First-principles data

- 2H-WS₂ (P63/mmc) substitutionally doped with bromine to 3.7×10²⁰ cm⁻³ (1% of the sulfur sites), ordered uncharged dopants in a bulk layered crystal, r2SCAN+rVV10-optimized lattice of the undoped material, spin-orbit effects ignored: TASK on r²SCAN+rVV10 geometries (remark: not checked against measurements; its carriers are neither clearly free nor bound) shift of the valence band edge on doping (aligned at the host's cores) -0.014 eV, spectral weight kept by the valence band edge 99 %, share of the valence band edge on Br 0.1 %, spin splitting of the valence band edge (minority minus majority) 0.015 eV
- ZnO (space group P63mc) with 2.08% In occupancy of the Zn sites (8.8×10²⁰ In atoms per cm³), neutral dopants on a regular lattice, r2SCAN cell of the dopant-free crystal, SOC off: TASK on r²SCAN geometries (remark: not checked against measurements) shift of the valence band edge on doping (aligned at the host's cores) -0.013 eV, spectral weight kept by the valence band edge 96 %, share of the valence band edge on In 0.1 %, shift of the conduction band edge on doping (aligned at the host's cores) -0.157 eV, spectral weight kept by the conduction band edge 98 %, share of the conduction band edge on In 5.1 %
- rhombohedral InGaZnO₄ (R3m) with Nb substituting for 25% of the In (3.1×10²¹ dopants per cm³), crystal with Ga and Zn in separate layers, periodic array of neutral dopants, at the undoped r2SCAN lattice, site symmetry 3m, no spin-orbit coupling: HSE06 on r²SCAN geometries (remark: not checked against measurements; another form is close in energy, and other methods may prefer it; its carriers are neither clearly free nor bound) shift of the valence band edge on doping (aligned at the host's cores) -0.011 eV, spectral weight kept by the valence band edge 98 %, share of the valence band edge on Nb 0.1 %, spin splitting of the valence band edge (minority minus majority) 0.008 eV
- P63mc GaN containing 1.2×10²¹ cm⁻³ of Zn_Ga substitutional defects (2.78% of Ga sites), neutral dopants on a regular lattice, r2SCAN cell of the dopant-free crystal, SOC off: TASK on r²SCAN geometries (remark: not checked against measurements) shift of the valence band edge on doping (aligned at the host's cores) 0.157 eV, spectral weight kept by the valence band edge 81 %, share of the valence band edge on Zn 6.4 %, shift of the conduction band edge on doping (aligned at the host's cores) 0.067 eV, spectral weight kept by the conduction band edge 100 %, share of the conduction band edge on Zn 0.6 %
- InP (F-43m) with O on 3.7% of the P sites (7.3×10²⁰ cm⁻³), periodic array of neutral dopants, at the undoped r2SCAN+rVV10 lattice, no spin-orbit coupling: LAK on r²SCAN geometries (remark: not checked against measurements; its carriers are neither clearly free nor bound) shift of the valence band edge on doping (aligned at the host's cores) -0.053 eV, spectral weight kept by the valence band edge 93 %, share of the valence band edge on O 0.8 %
- 4H-SiC (space group P6₃mc) with 1.56% of the Si atoms replaced by Bi (7.6×10²⁰ cm⁻³), dopants: neutral and periodic, site: quasi-cubic, neighbors: 4 C, lattice: undoped r2SCAN, site symmetry: 3m, SOC: off: HSE06 on r²SCAN geometries (remark: not checked against measurements; another form is close in energy, and other methods may prefer it) shift of the valence band edge on doping (aligned at the host's cores) -0.008 eV, spectral weight kept by the valence band edge 95 %, share of the valence band edge on Bi 1.1 %, spin splitting of the valence band edge (minority minus majority) 0.019 eV, shift of the conduction band edge on doping (aligned at the host's cores) -0.024 eV, spectral weight kept by the conduction band edge 82 %
- heavily beryllium-doped InP (F-43m, 1.2×10²¹ dopant atoms/cm³ on 6.25% of the indium sites), periodic dopant array, charge state q = 0, cell fixed to the undoped r2SCAN+rVV10 lattice, no SOC: LAK on r²SCAN geometries (remark: not checked against measurements) shift of the valence band edge on doping (aligned at the host's cores) 0.076 eV, spectral weight kept by the valence band edge 96 %, share of the valence band edge on Be 0.8 %, shift of the conduction band edge on doping (aligned at the host's cores) 0.071 eV, spectral weight kept by the conduction band edge 99 %, share of the conduction band edge on Be 1.4 %
- 2H-MoSe₂ (P63/mmc) substitutionally doped with phosphorus to 5.0×10²⁰ cm⁻³ (1.56% of the selenium sites), ordered uncharged dopants in a bulk layered crystal, r2SCAN+rVV10-optimized lattice of the undoped material, spin-orbit effects ignored: r²SCAN on r²SCAN+rVV10 geometries (remark: not checked against measurements) shift of the valence band edge on doping (aligned at the host's cores) 0.083 eV, spectral weight kept by the valence band edge 91 %, share of the valence band edge on P 3.8 %, shift of the conduction band edge on doping (aligned at the host's cores) 0.023 eV, spectral weight kept by the conduction band edge 99 %, share of the conduction band edge on P 0.2 %